DFT results

SrAl2Ge2O8 [P-3] by AFQMC on cohesion (against r2SCAN) -> correction by AFQMC to the cohesive energy 0.00 eV per atom
magnesium telluride [Fm-3m] by AFQMC on cohesion (against r2SCAN+rVV10) -> correction by AFQMC to the cohesive energy -0.14 eV per atom
HgP [R-3m] by AFQMC on cohesion (against r2SCAN) -> correction by AFQMC to the cohesive energy 0.11 eV per atom
potassium disulfide [P-62m] by AFQMC on cohesion (against r2SCAN+rVV10) -> correction by AFQMC to the cohesive energy -0.06 eV per atom
thortveitite-type indium disilicate by AFQMC on cohesion (against r2SCAN+rVV10) -> correction by AFQMC to the cohesive energy -0.10 eV per atom
MgGaAlS4 [I-4] by AFQMC on cohesion (against r2SCAN+rVV10) -> correction by AFQMC to the cohesive energy -0.05 eV per atom
rubidium strontium fluoride [R3c] by AFQMC on cohesion (against r2SCAN+rVV10) -> correction by AFQMC to the cohesive energy -0.12 eV per atom
PbSnS2 [Pmc21] by AFQMC on cohesion (against r2SCAN+rVV10) -> correction by AFQMC to the cohesive energy -0.01 eV per atom
LiAgF2 [R-3m] by AFQMC on cohesion (against r2SCAN+rVV10) -> correction by AFQMC to the cohesive energy -0.14 eV per atom
germanium monoselenide [Cmcm] by AFQMC on cohesion (against r2SCAN+rVV10) -> correction by AFQMC to the cohesive energy -0.14 eV per atom
Sr2SiO4 [P-3m1] by AFQMC on cohesion (against r2SCAN) -> correction by AFQMC to the cohesive energy -0.04 eV per atom
Rb2GeTeO6 [R3] by AFQMC on cohesion (against r2SCAN) -> correction by AFQMC to the cohesive energy 0.00 eV per atom